crystal; space group; system; functional; remark; result
4H-SiC; P63mc; Ca migration by the interstitial mechanism, path: the lowest for long-range travel within one plane, charge +2; PBEsol; not checked against measurements; migration barrier 2.63 eV
diffusion of the Ru vacancy in bulk RuAl; -; -; PBEsol; the same calculation in r2SCAN missed its lab check; migration barrier 2.19 eV
Nb2N; P-31m; Al migration by the interstitial mechanism; optB86b-vdW on r2SCAN geometries; not checked against measurements; "migration barrier (within the (001) plane) 1.60 eV; migration barrier (in all three dimensions) 2.24 eV; solution energy at the highest saddle (against bulk Al) 6.54 eV; energy of the true interstitial above the lowest form, where it takes a host atom's site 0.29 eV; migration barrier as a true interstitial, never resting on a host atom's site 1.30 eV"
atomic Ta adsorbed on the Si-terminated surface of (10-10)-oriented C40 TaSi2; -; top atoms rearranged into the most stable geometry found in the bulk-terminated surface cell; r2SCAN; "this method missed its lab check on pure metals' adatoms; its lowest form is Ta on Si's site plus Si adatom; a lower path may exist; may not be converged with the cell's size; uses lower magnetic states in which it wasn't relaxed; this form of the face wouldn't be stable in equilibrium"; "migration barrier (along [010]) 1.51 eV; activation energy of diffusion, formation plus migration (along [010], stoichiometric crystal at 300 °C) 3.23 eV; saddle-point energy relative to the unreconstructed defect (along [010]) 0.95 eV"
TiAl3; I4/mmm; lithium diffusion by exchange with a vacancy, substitutional on the Al site, paired with V_Al; PBEsol on r2SCAN geometries; "not checked against measurements; an upper bound; activation energies built on it missed their lab check"; "migration barrier (within the (001) plane) 1.20 eV; upper bound on the migration barrier (in all three dimensions) 1.54 eV; top of the highest hop in which the guest moves (above the lowest guest-vacancy pair) 0.87 eV"
Si; -; diffusion of interstitial bromine, path: the lowest for long-range travel, charge +1; PBEsol; a change of spin could lower the barrier; migration barrier 1.56 eV
the Pt adatom on Si-terminated I4/mmm Pt2Si(001); -; ideal cut, lowest-energy termination; RPBE; "the same calculation in r2SCAN missed its lab check on pure metals' adatoms; this ideal face wouldn't be stable in equilibrium"; "migration barrier 0.19 eV; activation energy of diffusion, formation plus migration (stoichiometric crystal at 300 °C) 0.81 eV"
atomic Zr adsorbed on the Si-terminated surface of (021)-oriented C49 ZrSi2; -; top atoms rearranged into the most stable geometry found in the bulk-terminated surface cell; PBEsol; "the same calculation in r2SCAN missed its lab check on pure metals' adatoms; a lower path may exist; uses lower magnetic states in which it wasn't relaxed"; "migration barrier (across [100]) 1.35 eV; activation energy of diffusion, formation plus migration (across [100], stoichiometric crystal at 300 °C) 3.29 eV"
Mo; -; molybdenum-vacancy-assisted migration of molybdenum-site titanium, path: the lowest for long-range travel; RPBE; -; migration barrier 1.31 eV
CoSi2; Fm-3m; diffusion of interstitial tungsten; optB86b-vdW on r2SCAN geometries; not checked against measurements; "migration barrier (in all three dimensions) 2.99 eV; solution energy at the highest saddle (against bulk W) 3.84 eV"
diffusion of the Al self-interstitial along the Σ3 (112)[1-10] symmetric tilt grain boundary in L12 Al3Sc; -; -; RPBE; not checked against measurements; "migration barrier (along [1-10]) 0.51 eV; migration barrier (along [11-1]) 0.82 eV; migration barrier in the easiest direction minus the bulk's 0.46 eV; migration barrier in the easiest direction minus the bulk's, plus the segregation energy -1.46 eV"
Mo adatom on Al-terminated A15 Mo3Al(111); -; bulk-truncated surface, most stable termination; PBEsol; "the same calculation in r2SCAN missed its lab check on pure metals' adatoms; its lowest form is Mo on Al's site plus Al adatom; this ideal face wouldn't be stable in equilibrium"; "migration barrier 2.01 eV; migration barrier counted from the lowest metastable state on its path 1.63 eV"
NiSi2; Fm-3m; interstitial Ni; RPBE; the same calculation in r2SCAN missed its lab check on diffusion in compounds; migration barrier 1.38 eV
aluminum vacancy on the Al/Lu-terminated (100) surface of Cu3Au-type Al3Lu; -; bulk-truncated surface, most stable termination; r2SCAN; "this method missed its lab check on pure metals' adatoms; uses lower magnetic states in which it wasn't relaxed"; "migration barrier 2.67 eV; activation energy of diffusion, formation plus migration (stoichiometric crystal at 300 °C) 3.94 eV"
Si adatom on the Si-terminated (011) surface of MnP-type RhSi; -; bulk-truncated surface, most stable termination; r2SCAN; this method missed its lab check on pure metals' adatoms; "migration barrier (along [100]) 1.40 eV; activation energy of diffusion, formation plus migration (along [100], stoichiometric crystal at 300 °C) 1.83 eV; migration barrier (across [100]) 0.79 eV; activation energy of diffusion, formation plus migration (across [100], stoichiometric crystal at 300 °C) 1.22 eV"
MoN; Pnma; Ti migration by the interstitial mechanism, axes b < c < a; HSE06 on r2SCAN geometries; "not checked against measurements; the perfect host can distort, which makes this less sure; a hybrid on so coarse a k-mesh is unreliable in a metal"; migration barrier (along [100]) 1.89 eV